Compound	Space group	Method	Colour CIELAB (L*)	Colour CIELAB (a*)	Colour CIELAB (b*)	Colour CIELAB (C*)
Au2AgAl	I4/mmm	r2SCAN	85	2	3	4
Au₄Ge	Cmmm	r2SCAN	83	2	5	5
Ca₃Au₄Sn₄	Immm	r2SCAN	79	1	0.00	1
La₂Rh₄GaSi₃	P-4m2	r2SCAN	74	5	2	6
Ni₄Zn₃In	R-3m	r2SCAN	77	-1	22	22
ThTl	Pbcm	r2SCAN	82	0.00	4	4
Ba₄Au₃Ge	Pmm2	r2SCAN	70	2	9	9
AgTa4S8	P63/mmc	r2SCAN	57	-1	-6	6
Zr2Pd3Au3	R32	r2SCAN	79	-4	11	11
Ta₂RuRh	I4/mmm	r2SCAN	79	0.00	-4	4
CaY₂Al₂	P4/mbm	r2SCAN	78	1	16	16
Mg₂Hf₂Rh₃	R-3m	r2SCAN	77	-3	10	10